DFT-r2SCAN gives the (001) surface of SrGaP [Pnma] a surface energy of 0.70 J/m².

DFT-r2SCAN predicts that the (111) surface plane of In7La24O48Sb [Cm, #8] (remark: may be polar) has a surface energy of 0.92 J/m².

DFT-r2SCAN gives the (1-10) surface plane of Ag15Al16CuS24Se8 [P1, #1] a surface energy of 0.57 J/m².

DFT-r2SCAN predicts that the (001) surface plane of Al4O8Si [C2/m, #12] has a surface energy of 1.23 J/m².

DFT-r2SCAN gives the (001) surface plane of Bi31CrO32Se16 [Cmm2, #35] (same facet, different termination) (remark: may be polar) a surface energy of 1.14 J/m².

DFT-r2SCAN predicts that the (11-2) surface plane of C4HfTi5 [C2/m, #12] has a surface energy of 1.87 J/m².

RPBE predicts that the (10-1) surface plane of Bi5Cd2In [C2/m, #12] (remark: perhaps lowered by a distortion) has a surface energy of 0.06 J/m².

DFT-r2SCAN predicts that the (110) surface plane of Nb4RuTa4 [I4/mmm, #139] has a surface energy of 2.49 J/m².

DFT-r2SCAN predicts that the (100) surface plane of Ag2F7GaMg weberite has a surface energy of 0.80 J/m².

DFT-r2SCAN gives the (100) surface plane of Sc5Se4 [I4/m, #87] a surface energy of 0.70 J/m².

DFT-r2SCAN predicts that the (100) surface plane of Ga2MgO4 [P4122, #91] has a surface energy of 1.70 J/m².

DFT-r2SCAN predicts that the (100) surface plane of BaN3W [P21/c, #14] has a surface energy of 1.08 J/m².

DFT-r2SCAN gives the (111) surface of Ta11PtSi24 [C2] a surface energy of 1.83 J/m².

DFT (LDA) predicts that the (10-12) surface plane of MgNSc2 [P63/mmc, #194] has a surface energy of 1.39 J/m².

DFT-r2SCAN predicts that the (11-20) surface plane of Hg3Ho [P63/mmc, #194] (remark: perhaps lowered by a distortion) has a surface energy of 0.73 J/m².

DFT-r2SCAN predicts that the (11-20) surface plane of In3Pd2Sc3 [P-62m, #189] has a surface energy of 1.30 J/m².

r²SCAN+rVV10 gives the (11-22) surface plane of AsHTi [P-6m2, #187] a surface energy of 1.72 J/m².

DFT-r2SCAN predicts that the (100) surface of Zr2Zn3Ga [Fmmm] has a surface energy of 1.79 J/m².

DFT-r2SCAN predicts that the (110) surface plane of FO5TiTlW [Ima2, #46] has a surface energy of 0.72 J/m².

DFT-r2SCAN predicts that the (331) surface of Hf6Ni8Be15 [Fm-3m] (no spin) has a surface energy of 2.59 J/m².

DFT-r2SCAN gives the (100) surface of Nb5Mo5Si6 [Cm] a surface energy of 2.63 J/m².

DFT-r2SCAN predicts that the (001) surface plane of BiRbS4Si [P21/c, #14] has a surface energy of 0.17 J/m².

r²SCAN+rVV10 gives the (0001) surface plane of GaN3Y4 [P63/mmc, #194] a surface energy of 1.80 J/m².

r²SCAN+rVV10 predicts that the (201) surface of ZrTi3N4 [Cmmm] has a surface energy of 1.74 J/m².